[r2SCAN] hexagonal N₂NaRe (No. 194), spin-unpolarized: computed minimum vertical gap between the valence and conduction bands = 2.17 eV
[r2SCAN] monoclinic Mn₂NaO₆Sb (No. 12): current spin polarization along the optimal direction = 0.0 %, maximum altermagnetic splitting ΔE_max = 0.00 eV, mean altermagnetic band splitting = 0.000 eV